DFT results

At the ωB97X-D3(BJ) level, the transition state of the gas-phase ligand exchange Sn(N(CH3)2)4 + Si2H6 → SnH(N(CH3)2)3 + CH3N(CH3)SiH2SiH3 (on the singlet surface) shows a Sn-N distance (breaking bond) of 2.15 Å, a Sn-N Mayer bond order (breaking bond) of 0.51, a Si-H distance (breaking bond) of 1.62 Å, a Si-H Mayer bond order (breaking bond) of 0.57, a Sn-H distance (forming bond) of 2.11 Å and a Sn-H Mayer bond order (forming bond) of 0.30.